Computed values

* Ca₆Ta₆W₂N₁₅Cl (R3m): HISS density of states N(E) averaged over approximately E_F ± 0.4 eV 0.292 states/eV per atom
* Ag₂Cu₅Al₅ (P3m1), Ga-on-Al substitution (site 4 of 5), 20% Ga-doped: r²SCAN density of states N(E) averaged over approximately E_F ± 0.4 eV 0.286 states/eV per atom
* Y₅N (R3̄m): HSEsol computed bandgap 0.00 eV
* La2Rh3Al (R-3m), neutral La vacancy, 24-atom cell: r²SCAN average outward movement of the atoms coordinating the defect site -0.098 Å, greatest distance moved by any host atom 1.364 Å
* Pd₂Pt₆Si (Immm): PET-MAD-S 1.6 (machine-learned potential) Hill-averaged shear modulus G_H 30.36 GPa, Hill Young's modulus E_H 86.92 GPa, maximum phonon frequency at Γ (simulation cell) 194.6 1/cm, VRH Poisson's ratio 0.431, polycrystalline P-wave velocity 3.798 km s⁻¹, speed of sound (shear waves, polycrystal) 1.318 km s⁻¹
* LaCuIrGe₂ (I4̄m2), (100) slab, 8.3 Å thick film: r2SCAN+SOC E_vac − E_F 3.66 eV
* BaScAuSe₃ (P2₁/m), (010) slab, 6.1 Å thick film: HISS valence band maximum below the vacuum level 5.17 eV
* Na₂Ga₂GeSe₆ (Fdd2): DFT-LDA computed widest gap in the density of states around E_F 1.587 eV, computed E_LUMO − E_HOMO 1.587 eV
* La₂SnO (P4/nmm), (001) slab, 9.2 Å thick film: SOGGA density of states N(E) averaged over approximately E_F ± 0.2 eV 0.248 states/eV per atom
* LiPd₂ (Fd3̄m), Au-on-Li substitution, site fraction 1/8: GGA-PBEsol density of states N(E) averaged over approximately E_F ± 0.4 eV 0.474 states/eV per atom
* Ba₂AuS₂Cl (C2/m): r²SCAN (remark: doubtful: the cells may differ in a second way, such as a distortion that only some of them made, so their differences needn't come from the stated change) electron effective mass 1.02 m_0
* Sc4SnN2S (P-6m2), neutral N vacancy, 32-atom cell, from the pure elements: DFT-LDA (remark: doubtful: it includes the strain energy of another functional's geometry) ΔE_f 5.39 eV
* Ca₂NiN₂ (I4/mmm), Pd-on-Ni substitution, site fraction 1/6: HSE (remark: doubtful: a hybrid seldom loses a moment, so this one has probably kept a false state from its start) computed widest gap in the density of states around E_F 1.656 eV, computed E_LUMO − E_HOMO 1.656 eV, cell spin magnetic moment 0.000 μ_B, maximum local spin moment 1.337 μ_B
* Pt₃S₂Te₃Se, ultrathin sheet: HSE (remark: doubtful) valence band maximum below the vacuum level 5.32 eV
* Zr₃Ni₄Si₄ (Immm), Hf-on-Zr substitution (12-fold site), site fraction 1/9: MS-PBEl density of states N(E) averaged over approximately E_F ± 0.4 eV 0.389 states/eV per atom
* YbHgSn (P63mc), (11-20) surface, 4.8 Å film: HSEsol computed bandgap 0.00 eV